Simulation summary

isolated Co adatom at a close-packed step edge of Au(100) by DFT (PBEsol) (remark: the same calculation in r2SCAN+rVV10 missed its lab check on metal adatoms) → adsorption energy at the step's foot, from the free atom (negative if bound) -4.166 eV
a single Pt adatom at an A step (with a square microfacet) of Ru(0001) by RPBE (remark: the same calculation in r2SCAN+rVV10 missed its lab check on metal adatoms) → adsorption energy at the step's foot, from the free atom (negative if bound) -5.545 eV
single Nb adatom at an A step (with a square microfacet) of Co(0001) by RPBE (remark: the same calculation in r2SCAN+rVV10 missed its lab check on metal adatoms) → adsorption energy at the step's foot, from the free atom (negative if bound) -5.967 eV
isolated Ti adatom at a close-packed step edge of V(110) by DFT (PBEsol) (remark: the same calculation in r2SCAN+rVV10 missed its lab check on metal adatoms) → adsorption energy at the step's foot, from the free atom (negative if bound) -6.145 eV
isolated Nb adatom at a close-packed step edge of Pt(100) by DFT (PBEsol) (remark: the same calculation in r2SCAN+rVV10 missed its lab check on metal adatoms; the adatom is metastable, as it's lower once it enters or rearranges the surface) → adsorption energy at the step's foot, from the free atom (negative if bound) -9.282 eV
isolated Mo atom adsorbed at the B-type ledge of Ti(0001) (triangular microfacet geometry) by r2SCAN+rVV10 (remark: this method missed its lab check on metal adatoms; the adatom is metastable, as it's lower once it enters or rearranges the surface) → adsorption energy at the step's foot, from the free atom (negative if bound) -5.289 eV
isolated Fe atom adsorbed at the B-type ledge of Rh(111) (triangular microfacet geometry) by RPBE (remark: the same calculation in r2SCAN+rVV10 missed its lab check on metal adatoms) → adsorption energy at the step's foot, from the free atom (negative if bound) -4.218 eV
isolated Cr adatom at a close-packed step edge of W(110) by r2SCAN+rVV10 (remark: this method missed its lab check on metal adatoms; functionals disagree on its spin; the slab's magnetism may be an artefact) → adsorption energy at the step's foot, from the free atom (negative if bound) -3.773 eV